Calculated properties

Q: What does r2SCAN give for YTi6Sn4 (R-3m)?
A: The ΔHf is -0.48 eV atom⁻¹.

Q: What does HISS give for MgZr3Sc3Sn (Pm, monoclinic)?
A: The density of states within about 0.4 eV of the Fermi energy is 0.867 states/eV per atom and the mixing enthalpy with respect to P-6m2 MgZr6Sn and P-6m2 MgSc6Sn is 39.61 meV atom⁻¹.

Task: estimate the PBEsol result for a (100) slab of MgTl2SiSe4 (I-42m, tetragonal) (slab thickness = 4.0 Å).
Answer: calculated E_gap 1.06 eV

Task: estimate the PET-OMat-S (machine-learned potential) result for CaIr4Zn8 (I4/mmm, tetragonal).
Answer: elastic stiffness c44 60.15 GPa and Voigt-Reuss-Hill Poisson ratio ν_VRH 0.301

Q: What does PBEsol+DMFT give for the neutral Ti vacancy (site 2 of 6) in Ti4O (Pmmm, orthorhombic) (cell size N_atoms = 30)?
A: The maximum long-time d-shell magnetic moment in the paramagnetic phase is 0.247 Bohr magnetons and the maximum instantaneous local moment of a d shell is 1.670 Bohr magnetons.

Task: estimate the LDA result for S at the P position (site 2 of 4) in InGa3P3As (Cm, monoclinic) (1 out of 12) (remark: doubtful: it includes the strain energy of another functional's geometry).
Answer: substitution energy E_sub 0.21 eV

Task: estimate the r2SCAN+SOC result for a (001) slab of TaW2Mo8 (C2/m, monoclinic) (slab thickness = 17.8 Å) (remark: doubtful: it includes the strain energy of another functional's geometry).
Answer: E_surf 3.51 J/m2

Q: What does r2SCAN-L give for ZrTiMo2C4 (C2/m, monoclinic) (remark: doubtful: it includes the strain energy of another functional's geometry)?
A: The ΔHf is -0.52 eV atom⁻¹.